r2SCAN with HSE06 band edges + a hydrogenic model with r2SCAN's band mass gives a Sc-for-Zn substitution in ZnMgO₂ (space group Pmc2₁) (chemically ordered alloy) (remark: less sure for a partly filled d or f shell; the host's gap may be too narrow; this method missed its lab check) a transition level above valence band (+1/0) of 3.78 eV and a transition level below conduction band (+1/0) of 0.08 eV. HSE06 ΔSCF on r2SCAN+rVV10 geometries gives a Si atom (bonded to O and 3 C) of intact adsorbed SiMe3(OMe) on fluorinated m-HfO₂(1̄11) slab with 18.3 F atoms per nm² of surface (coverage = 0.76/nm2) (remark: its lab check passed, but had no case like this; the surface is metastable, as it has a lower form; a bond of the surface opens) a core-level Si 2p3/2 binding energy (from the vacuum level of the adsorbate-free surface, calibrated to one measured line) of 108.22 eV. r2SCAN on r2SCAN+rVV10 geometries predicts that a surface Si atom (bonded to Si and 2 Ge, and to Cl of the adsorbate; 0.6 Å below the adsorbate-free surface's top heavy atom) beside intact adsorbed Si2Cl6 on bare Si0.5Ge0.5(100), with buckled dimers (p(2×2)) (coverage 0.82 per nm²) (remark: one random arrangement of the alloy; at best metastable, as a reacted form is lower) has a Bader charge of Si (ground state) of 0.41 e and a Bader charge of Si (with the core hole, counting its charge) of -0.32 e. RPBE predicts that bismuth diffusing along a symmetric Σ3 (111)[11̄0] tilt boundary in FCC copper (remark: the same calculation in r2SCAN missed its lab check) has an energy of the substitutional Bi above the most stable state of Bi there of 0.00 eV and an energy of the pair of substitutional Bi and a vacancy on Cu sites above the most stable state of Bi there of 0.46 eV. ωB97M(2) with measured sublimation enthalpies predicts that the reaction Ru(EtCp)2(g) + 31/2 O2(g) → Ru(s) + 14 CO2(g) + 6 H2(g) + 3 H2O(g) (remark: the same calculation in ωB97M-V missed its lab check) has a reaction enthalpy at 298 K of -64.06 eV. ωB97X-D3(BJ) predicts that the gas-phase protolysis B(CH3)3 + CH3C(O)OH → B(CH3)2(OC(CH3)(O)) + CH4 has an activation entropy at 298 K and 1 bar (from separated reactants, singlet path) of -195.5 J/(mol K) and a zero-point contribution to the activation enthalpy (from separated reactants, singlet path) of 1.5 kJ/mol. PBE0-D3(BJ)//ωB97X-D3(BJ) gives the oxidative addition reaction IrCl(CO)₂ + CH₄ → IrH(CH₃)Cl(CO)₂ in the gas phase (remark: the same calculation in ωB97M-V missed its lab check on activation energies) an activation enthalpy at 298 K (from separated reactants, singlet path) of 33.0 kJ/mol. r2SCAN-D4/SMD//B3LYP-D4 gives the aqueous cleavage of the Si-Si bond of SiHF2-SiH3 (a cluster model of silicon) by water (helped by H3PO4) (3 further explicit waters, etchant at 1 mol/L, associative path) (remark: this method missed its lab check) a Gibbs energy of the reactant complex relative to the separated reactants (25 °C) of 14.3 kJ/mol, a Gibbs energy of the first transition state relative to the separated reactants (Si-O forms and H transfer, 25 °C) of 35.9 kJ/mol, a Gibbs energy of the intermediate relative to the separated reactants (adduct, 25 °C) of 24.7 kJ/mol, a Gibbs energy of the second transition state relative to the separated reactants (Si-Si breaks and H transfer, 25 °C) of 88.9 kJ/mol and a Gibbs energy of the product complex relative to the separated reactants (25 °C) of -100.5 kJ/mol.